DFT results

monoclinic Y3CoC4 in C2/m by GGA-PBEsol -> Debye temperature (elastic) 349.7 K
rhombohedral GeZr3SnO10 in R3m by GGA-PBEsol -> average volume per atom 10.5 Å³ per atom
CdBr2, sheet, +2% in-plane uniaxial strain perpendicular to the shortest lattice vector by GGA-PBEsol -> lowest ω_opt(Γ) (< 0 if imaginary) 74.26 cm-1
orthorhombic C12H8O4S4 in C222_1, (001) biaxial strain, ε = -1.2% by r²SCAN+D3(BJ)-ATM -> strain energy 0.684 meV atom⁻¹, mean in-plane normal stress in the tension-positive convention -0.895 GPa
monoclinic Au2CO3 in P2_1/m by rev-vdW-DF2 -> average volume per atom 13.5 Å³ per atom
rhombohedral PbSrPBr in R3m, +1.5% uniaxial deformation along [1-100], cell otherwise fixed by mBEEF -> electron effective mass 0.31 m0
hexagonal HgScAu in P-62m by HSE -> single-crystal elastic constant C33 106.4 GPa, single-crystal elastic constant C44 37.49 GPa, polycrystalline Poisson's ratio ν (Hill average) 0.343, longitudinal sound velocity vl (polycrystalline) 3.477 km/s, vt (polycrystal) 1.702 km/s, Debye temperature (elastic) 209.1 K
monoclinic C6H6S6 in P2_1/c, external pressure of 4.5 GPa by TASK -> calculated E_gap 2.80 eV